Simulation summary

compound & symmetry & case & method & remark & result \\
\hline
Hf2S6Zr & Cm & - & DFT-r2SCAN & - & shortest S–neighbor distance in the first coordination shell 2.512 Å; largest S–ligand distance in the first coordination shell 2.629 Å \\
Pt3S2Se3Te & Cm & - & r2SCAN+D3(BJ) & - & shortest S–neighbor distance in the first coordination shell 2.388 Å; largest S–ligand distance in the first coordination shell 2.450 Å \\
Pb3S4SeSn2 & R3m & +1.6% biaxial strain in the (0001) plane, other dimensions held & DFT-r2SCAN & - & shortest S–neighbor distance in the first coordination shell 2.955 Å; largest S–ligand distance in the first coordination shell 3.040 Å \\
MoS6SnW & Cm & - & r2SCAN+D3(BJ) & - & shortest S–neighbor distance in the first coordination shell 2.354 Å; largest S–ligand distance in the first coordination shell 2.624 Å \\
Cu4GeS6Sn & Cm & +3% biaxial strain in the (100) plane & DFT-PBEsol & doubtful & shortest S–neighbor distance in the first coordination shell 2.268 Å \\
In4LuS8Sc & C2/m & - & DFT-r2SCAN & - & shortest S–neighbor distance in the first coordination shell 2.549 Å; largest S–ligand distance in the first coordination shell 2.696 Å \\
Ga2In2SSe3 & Pm & - & r2SCAN+D3(BJ) & - & shortest S–neighbor distance in the first coordination shell 2.372 Å; largest S–ligand distance in the first coordination shell 2.561 Å \\
Cd4S3Te & Cm & - & DFT-HSE06 & - & shortest S–neighbor distance in the first coordination shell 2.543 Å; largest S–ligand distance in the first coordination shell 2.609 Å \\
Cd3S2Te4Zn3 & Cm & - & DFT-HSE06 & - & shortest S–neighbor distance in the first coordination shell 2.383 Å; largest S–ligand distance in the first coordination shell 2.656 Å \\
LiCd2GaS4 & I-42m & -3% biaxial strain in the (001) plane & DFT-HSE06 & doubtful: two programs disagree under PBEsol & shortest S–neighbor distance in the first coordination shell 2.286 Å \\
Hf3S8Sr2 & C2/m & - & DFT-r2SCAN & - & shortest S–neighbor distance in the first coordination shell 2.481 Å; largest S–ligand distance in the first coordination shell 2.998 Å \\
GaInS2Se & Cm & - & DFT-HSE06 & - & shortest S–neighbor distance in the first coordination shell 2.323 Å; largest S–ligand distance in the first coordination shell 2.524 Å \\
PtS2SeSnTe & C2/m & - & r2SCAN+D3(BJ) & - & shortest S–neighbor distance in the first coordination shell 2.398 Å; largest S–ligand distance in the first coordination shell 2.621 Å \\
LaS4Tl2Y & P2/m & - & DFT-r2SCAN & - & shortest S–neighbor distance in the first coordination shell 2.766 Å; largest S–ligand distance in the first coordination shell 3.322 Å \\
Cd3HgSTe3 & Pm & - & DFT-HSE06 & - & shortest S–neighbor distance in the first coordination shell 2.578 Å; largest S–ligand distance in the first coordination shell 2.639 Å \\
C3SSe2Y6 & C2/m & - & DFT-r2SCAN & - & shortest S–neighbor distance in the first coordination shell 2.861 Å; largest S–ligand distance in the first coordination shell 2.873 Å \\